Computed values

Compound	Symmetry	Method	Remark	net magnetic moment μ [Bohr magnetons per atom]
Pb4CdTe5	I4	r2SCAN+rVV10	-	0.00
Cs3Rb2ThP3	C2/m	r2SCAN+rVV10	-	0.00
Pd2AgH3	Immm	r2SCAN	-	0.00
RhPdAs	P-62m	PBE	-	0.00
Y2Ru	Pnma	r2SCAN	-	0.00
C15 TaBe2	-	r2SCAN	-	0.00
Tl2HgBr4	P4/mmm	r2SCAN+rVV10	-	0.00
BaSbF	I4/mmm	r2SCAN+rVV10	-	0.00
HgTh2N2Te2	P-4m2	HSE06	-	0.00
LaNi2Si	R-3m	r2SCAN	-	0.00
Li2CuCoO4	Imma	r2SCAN+U	-	0.00
Re2Se3S	P-1	r2SCAN+rVV10	-	0.00
LaPt2Sn2	P4/nmm	r2SCAN	-	0.00
K2Pb2S3	I213	PBEsol	-	0.00
KReO4(CO2)	I-4	r2SCAN	-	0.00
ScZr2O5Br	P21/m	r2SCAN+D4	-	0.00
FeCrO3	R-3	r2SCAN+U	-	0.40
MgCuGe	F-43m	r2SCAN	-	0.00
ThBiAs	P4/nmm	r2SCAN+rVV10	-	0.00
GeIr2Se3	P21	r2SCAN+rVV10	-	0.00
Th2Mo2C3	C2/m	PBEsol	-	0.00
ThAg2	P6/mmm	PBEsol	-	0.00
SrAg4In2	I4/mmm	r2SCAN	-	0.00
TaNb2C3	P63/mmc	PBEsol	-	0.00
Sr4Ni4Ge	P3m1	r2SCAN	the magnetic order is undecided	0.07
Na3SrW4O7N5	P1	r2SCAN	-	0.00
CaBi	Pm-3m	r2SCAN	-	0.00
ThC3	R-3m	r2SCAN	-	0.00
cubic rubidium hexafluorogermanate	-	r2SCAN	-	0.00
CdZnS2	P-4m2	r2SCAN	-	0.00
Na5Br4Cl	R-3m	r2SCAN	-	0.00
Li3NbO4	Fmm2	r2SCAN+rVV10	-	0.00